Computed values

crystal & symmetry & case & theory & remark & result \\
\hline
(010) monoclinic Sr$_2$PdGe$_2$ surface & C2/m & slab thickness = 6.6 Å & r2SCAN & - & mean nearest-neighbor separation 2.716 angstrom; geometric slab thickness excluding atomic radii 4.705 angstrom; minimum distance between any two atoms 2.336 angstrom \\
(010) orthorhombic CoPTe surface & Pca2$_1$ & slab thickness = 17.4 Å & r2SCAN & - & mean nearest-neighbor separation 2.336 angstrom; geometric slab thickness excluding atomic radii 16.15 angstrom; minimum distance between any two atoms 2.194 angstrom \\
(0001) trigonal ScAl$_2$Si$_2$ surface & P$\bar{3}$m1 & slab thickness = 18.5 Å & r2SCAN & - & mean nearest-neighbor separation 2.524 angstrom; geometric slab thickness excluding atomic radii 16.79 angstrom; minimum distance between any two atoms 2.405 angstrom \\
(001) orthorhombic Ca$_2$Ni surface & Cmcm & slab thickness = 11.9 Å & r2SCAN & - & mean nearest-neighbor separation 2.679 angstrom; geometric slab thickness excluding atomic radii 10.58 angstrom; minimum distance between any two atoms 2.225 angstrom \\
CoCu2Al4 & R-3m & (11-20) surface, 6.9 Å film & r2SCAN & - & mean nearest-neighbor separation 2.468 angstrom; geometric slab thickness excluding atomic radii 5.736 angstrom; minimum distance between any two atoms 2.353 angstrom \\
HfPdSb & Pnma & (010) surface, 4.4 Å film & r2SCAN & - & mean nearest-neighbor separation 2.752 angstrom; geometric slab thickness excluding atomic radii 3.171 angstrom; minimum distance between any two atoms 2.721 angstrom \\
LaCuGe2 & Cmcm & (001) surface, 6.3 Å film & r2SCAN & - & mean nearest-neighbor separation 2.661 angstrom; geometric slab thickness excluding atomic radii 4.576 angstrom; minimum distance between any two atoms 2.412 angstrom \\
monoclinic HfZr$_2$Se$_3$Te$_3$ & Cm & nanosheet, 1 monolayer & r2SCAN+D3(BJ) & - & mean nearest-neighbor separation 2.747 angstrom; thickness t measured between outermost atomic centres 3.718 angstrom; lattice parameter a 3.875 angstrom; unit cell dimension b 20.19 angstrom \\
orthorhombic SmOF (samarium oxyfluoride) & Pnma & (010) face, slab thickness = 5.6 Å & PBEsol & - & mean nearest-neighbor separation 2.234 angstrom; geometric slab thickness excluding atomic radii 3.934 angstrom; minimum distance between any two atoms 2.168 angstrom \\
(11$\bar{2}$0) rhombohedral CoPd$_3$ surface & R$\bar{3}$m & slab thickness = 6.7 Å & PBEsol & - & mean nearest-neighbor separation 2.506 angstrom; geometric slab thickness excluding atomic radii 5.333 angstrom; minimum distance between any two atoms 2.308 angstrom \\
(010) orthorhombic TiNiGe surface & Pnma & slab thickness = 5.6 Å & r2SCAN & - & mean nearest-neighbor separation 2.395 angstrom; geometric slab thickness excluding atomic radii 4.231 angstrom; minimum distance between any two atoms 2.314 angstrom \\
(110) tetragonal ZrAg$_2$In surface & P4mm & slab thickness = 9.0 Å & r2SCAN & - & mean nearest-neighbor separation 2.863 angstrom; geometric slab thickness excluding atomic radii 7.197 angstrom; minimum distance between any two atoms 2.814 angstrom \\
(11$\bar{2}$0) trigonal RuTlTeO$_6$ surface & P312 & slab thickness = 5.3 Å & PBEsol & - & mean nearest-neighbor separation 1.889 angstrom; geometric slab thickness excluding atomic radii 5.063 angstrom; minimum distance between any two atoms 1.691 angstrom \\
(11$\bar{2}$0) hexagonal close-packed nickel surface & - & slab thickness = 4.9 Å & PBEsol & - & mean nearest-neighbor separation 2.371 angstrom; geometric slab thickness excluding atomic radii 3.474 angstrom; minimum distance between any two atoms 2.371 angstrom \\
YbPdZn & - & (001) slab, ~8 Å thick, outermost Yb replaced by Y & PBEsol & - & mean nearest-neighbor separation 2.657 angstrom; thickness t measured between outermost atomic centres 6.564 angstrom; substituent–host nearest-neighbor distance in the film 2.769 angstrom \\
(110) half-Heusler HfPtPb surface & F$\bar{4}$3m & slab thickness = 4.5 Å & r2SCAN & - & mean nearest-neighbor separation 2.660 angstrom; geometric slab thickness excluding atomic radii 3.030 angstrom; minimum distance between any two atoms 2.531 angstrom \\
(110) tetragonal Nb$_5$In surface & P4/mmm & slab thickness = 9.6 Å & r2SCAN & - & mean nearest-neighbor separation 2.755 angstrom; geometric slab thickness excluding atomic radii 8.138 angstrom; minimum distance between any two atoms 2.642 angstrom \\
(100) orthorhombic K$_2$PtSb$_2$ surface & Cmcm & slab thickness = 6.9 Å & r2SCAN & - & mean nearest-neighbor separation 2.935 angstrom; geometric slab thickness excluding atomic radii 4.930 angstrom; minimum distance between any two atoms 2.643 angstrom \\
(001) orthorhombic CoPt$_2$ surface & Cmcm & slab thickness = 3.8 Å & PBEsol & - & mean nearest-neighbor separation 2.489 angstrom; geometric slab thickness excluding atomic radii 1.898 angstrom; minimum distance between any two atoms 2.385 angstrom \\
(110) tetragonal ordered Ba$_{0.75}$Ca$_{0.25}$ surface & P4/mmm & slab thickness = 13.5 Å & r2SCAN & - & mean nearest-neighbor separation 4.083 angstrom; geometric slab thickness excluding atomic radii 10.73 angstrom; minimum distance between any two atoms 3.990 angstrom \\
Ag5Te2Se & C2/c & (010) surface, 13.4 Å film & r2SCAN & - & mean nearest-neighbor separation 2.631 angstrom; geometric slab thickness excluding atomic radii 10.81 angstrom; minimum distance between any two atoms 2.468 angstrom \\
BaV2F6 & P-31m & (11-20) surface, 11.0 Å film & HSE06 & not the ground state & mean nearest-neighbor separation 2.108 angstrom; geometric slab thickness excluding atomic radii 10.04 angstrom; minimum distance between any two atoms 1.993 angstrom \\
(110) monoclinic HfAu$_5$ surface & C2/m & slab thickness = 14.4 Å & r2SCAN & - & mean nearest-neighbor separation 2.772 angstrom; geometric slab thickness excluding atomic radii 13.11 angstrom; minimum distance between any two atoms 2.671 angstrom \\
Ti2InN & P63/mmc & (10-10) surface, 5.3 Å film & r2SCAN & - & mean nearest-neighbor separation 2.276 angstrom; geometric slab thickness excluding atomic radii 7.461 angstrom; minimum distance between any two atoms 2.025 angstrom \\
LaNiGe2 & Pnma & (001) surface, 10.5 Å film & r2SCAN & - & mean nearest-neighbor separation 2.527 angstrom; geometric slab thickness excluding atomic radii 8.937 angstrom; minimum distance between any two atoms 2.253 angstrom \\
(010) orthorhombic NbWMo$_4$ surface & Cmm2 & slab thickness = 4.5 Å & r2SCAN & - & mean nearest-neighbor separation 2.549 angstrom; geometric slab thickness excluding atomic radii 2.455 angstrom; minimum distance between any two atoms 2.473 angstrom \\
(10$\bar{1}$0) trigonal Cd$_2$ZnSe$_3$ surface & P31m & slab thickness = 6.3 Å & r2SCAN & - & mean nearest-neighbor separation 2.482 angstrom; geometric slab thickness excluding atomic radii 4.616 angstrom; minimum distance between any two atoms 2.373 angstrom \\
(001) orthorhombic Fe$_3$N$_2$ surface & Pnma & slab thickness = 11.0 Å & r2SCAN & - & mean nearest-neighbor separation 1.978 angstrom; geometric slab thickness excluding atomic radii 9.811 angstrom; minimum distance between any two atoms 1.865 angstrom \\
Cu8Si & I4/mmm & (110) surface, 16.0 Å film & r2SCAN & - & mean nearest-neighbor separation 2.475 angstrom; geometric slab thickness excluding atomic radii 14.04 angstrom; minimum distance between any two atoms 2.434 angstrom \\
NbIr & - & (101) slab, ~9 Å thick, outermost Nb replaced by Ta & PBEsol & - & mean nearest-neighbor separation 2.684 angstrom; thickness t measured between outermost atomic centres 6.762 angstrom; substituent–host nearest-neighbor distance in the film 2.677 angstrom \\
TiAu2Zn2 & Cmcm & (110) surface, 8.2 Å film & r2SCAN & - & mean nearest-neighbor separation 2.610 angstrom; geometric slab thickness excluding atomic radii 7.024 angstrom; minimum distance between any two atoms 2.554 angstrom \\
VW & - & (001) slab, approx. thickness: 9 Å, orientation: {110} (parent cubic basis), substitution: Cr for outermost V & PBEsol & - & mean nearest-neighbor separation 2.550 angstrom; thickness t measured between outermost atomic centres 6.325 angstrom; substituent–host nearest-neighbor distance in the film 2.506 angstrom \\